First-principles data

At the r²SCAN+SOC level, CdZnSe2 in R3m shows an undoped electrical conductivity over relaxation time at 600 K of 6.4e-05 ×10¹⁸ per Ω m s and an undoped electrical conductivity over relaxation time at 900 K of 0.0047 ×10¹⁸ per Ω m s.

At the r²SCAN+SOC level, MgCd4Se5 in I-4 shows an undoped electrical conductivity over relaxation time at 900 K of 0.0011 ×10¹⁸ per Ω m s.

At the HSE06+SOC level, Cu2Ga2TeSe3 in No. 5 shows an undoped electrical conductivity over relaxation time at 900 K of 0.0022 ×10¹⁸ per Ω m s.

At the r²SCAN+SOC level, Ag2BeSnSe4 in No. 121 (remark: The undoped crystal's own electrons and holes change the coefficient by 10 μV/K or more up to 10¹⁸ per cm³ at 300 K, up to 10¹⁹ at 600 K and up to 10²⁰ at 900 K, and the second set's often at heavier doping and lower temperature too. Those values, of which some even have their sign reversed, hang on the gap, and on giving electrons and holes the same relaxation time. r2SCAN usually makes a gap too narrow. HSE06 gives these bands a gap of 0.64 eV) shows an undoped electrical conductivity over relaxation time at 300 K of 0.068 ×10¹⁸ per Ω m s, an undoped electrical conductivity over relaxation time at 600 K of 0.77 ×10¹⁸ per Ω m s and an undoped electrical conductivity over relaxation time at 900 K of 2.3 ×10¹⁸ per Ω m s.

At the r²SCAN+SOC level, monoclinic CoSb2 in P21/c (remark: The undoped crystal's own electrons and holes change the coefficient by 10 μV/K or more up to 10²⁰ per cm³ at 300 K, up to 10²⁰ at 600 K and up to 10²¹ at 900 K, and the second set's often at heavier doping and lower temperature too. Those values, of which some even have their sign reversed, hang on the overlap, and on giving electrons and holes the same relaxation time. HSE06 gives these bands no gap) shows an electrical conductivity divided by relaxation time (undoped, third-best conducting axis, 300 K) of 11 ×10¹⁸ per Ω m s, an electrical conductivity divided by relaxation time (undoped, third-best conducting axis, 600 K) of 18 ×10¹⁸ per Ω m s and an electrical conductivity divided by relaxation time (undoped, third-best conducting axis, 900 K) of 25 ×10¹⁸ per Ω m s.

At the r²SCAN+SOC level, BaYCuTeSe2 in No. 63 (remark: The undoped crystal's own electrons and holes change the coefficient by 10 μV/K or more up to 10¹⁸ per cm³ at 900 K, and the second set's often at heavier doping and lower temperature too. Those values hang on the gap, and on giving electrons and holes the same relaxation time. r2SCAN usually makes a gap too narrow. HSE06 gives these bands a gap of 1.32 eV) shows a ratio of a-axis electrical conductivity to relaxation time at 600 K without doping of 0.0011 ×10¹⁸ per Ω m s, a ratio of a-axis electrical conductivity to relaxation time at 900 K without doping of 0.038 ×10¹⁸ per Ω m s, an undoped conductivity σ along lattice vector b divided by scattering time τ at 600 K of 0.00021 ×10¹⁸ per Ω m s, an undoped conductivity σ along lattice vector b divided by scattering time τ at 900 K of 0.0072 ×10¹⁸ per Ω m s, a relaxation-time-normalized electrical conductivity of the undoped crystal parallel to the c axis at 600 K of 0.00049 ×10¹⁸ per Ω m s and a relaxation-time-normalized electrical conductivity of the undoped crystal parallel to the c axis at 900 K of 0.017 ×10¹⁸ per Ω m s.

According to HSE06+SOC, stannite Cu2HgGeS4 in No. 121 has a ratio of a-axis electrical conductivity to relaxation time at 600 K without doping of 0.00010 ×10¹⁸ per Ω m s, a ratio of a-axis electrical conductivity to relaxation time at 900 K without doping of 0.0072 ×10¹⁸ per Ω m s, a relaxation-time-normalized electrical conductivity of the undoped crystal parallel to the c axis at 600 K of 0.00010 ×10¹⁸ per Ω m s and a relaxation-time-normalized electrical conductivity of the undoped crystal parallel to the c axis at 900 K of 0.0069 ×10¹⁸ per Ω m s.

At the r²SCAN+SOC level, YAg3Te3 in R-3 shows a ratio of a-axis electrical conductivity to relaxation time at 600 K without doping of 4.9e-05 ×10¹⁸ per Ω m s, a ratio of a-axis electrical conductivity to relaxation time at 900 K without doping of 0.0045 ×10¹⁸ per Ω m s, a relaxation-time-normalized electrical conductivity of the undoped crystal parallel to the c axis at 600 K of 5.3e-05 ×10¹⁸ per Ω m s and a relaxation-time-normalized electrical conductivity of the undoped crystal parallel to the c axis at 900 K of 0.0056 ×10¹⁸ per Ω m s.

At the r²SCAN+SOC level, Sr2MgBi2 in No. 36 (remark: The undoped crystal's own electrons and holes change the coefficient by 10 μV/K or more up to 10¹⁸ per cm³ at 600 K and up to 10¹⁹ at 900 K, and the second set's often at heavier doping and lower temperature too. Those values hang on the gap, and on giving electrons and holes the same relaxation time. r2SCAN usually makes a gap too narrow. HSE06 gives these bands a gap of 0.47 eV) shows an undoped electrical conductivity over relaxation time at 300 K of 3.6e-05 ×10¹⁸ per Ω m s, an undoped electrical conductivity over relaxation time at 600 K of 0.020 ×10¹⁸ per Ω m s and an undoped electrical conductivity over relaxation time at 900 K of 0.21 ×10¹⁸ per Ω m s.

At the r²SCAN+SOC level, ordered AlAs0.5P0.5 in No. 115 shows a ratio of a-axis electrical conductivity to relaxation time at 900 K without doping of 0.00042 ×10¹⁸ per Ω m s and a relaxation-time-normalized electrical conductivity of the undoped crystal parallel to the c axis at 900 K of 0.00053 ×10¹⁸ per Ω m s.

According to r²SCAN+SOC, Cu2CdGeTeS3 in Cm (remark: The undoped crystal's own electrons and holes change the coefficient by 10 μV/K or more up to 10¹⁸ per cm³ at 600 K and up to 10¹⁹ at 900 K, and the second set's often at heavier doping and lower temperature too. Those values, of which some even have their sign reversed, hang on the gap, and on giving electrons and holes the same relaxation time. r2SCAN usually makes a gap too narrow. HSE06 gives these bands a gap of 1.17 eV) has an undoped electrical conductivity over relaxation time at 300 K of 0.00011 ×10¹⁸ per Ω m s, an undoped electrical conductivity over relaxation time at 600 K of 0.041 ×10¹⁸ per Ω m s and an undoped electrical conductivity over relaxation time at 900 K of 0.37 ×10¹⁸ per Ω m s.

According to r²SCAN+SOC, Zr2Pd2InSb in I-42d (remark: The undoped crystal's own electrons and holes change the coefficient by 10 μV/K or more up to 10¹⁹ per cm³ at 600 K and up to 10²⁰ at 900 K, and the second set's often at heavier doping and lower temperature too. Those values, of which some even have their sign reversed, hang on the gap, and on giving electrons and holes the same relaxation time. HSE06 gives these bands a gap of 0.63 eV) has a ratio of a-axis electrical conductivity to relaxation time at 300 K without doping of 0.00013 ×10¹⁸ per Ω m s, a ratio of a-axis electrical conductivity to relaxation time at 600 K without doping of 0.071 ×10¹⁸ per Ω m s, a ratio of a-axis electrical conductivity to relaxation time at 900 K without doping of 0.76 ×10¹⁸ per Ω m s, a relaxation-time-normalized electrical conductivity of the undoped crystal parallel to the c axis at 300 K of 0.00013 ×10¹⁸ per Ω m s, a relaxation-time-normalized electrical conductivity of the undoped crystal parallel to the c axis at 600 K of 0.069 ×10¹⁸ per Ω m s and a relaxation-time-normalized electrical conductivity of the undoped crystal parallel to the c axis at 900 K of 0.68 ×10¹⁸ per Ω m s.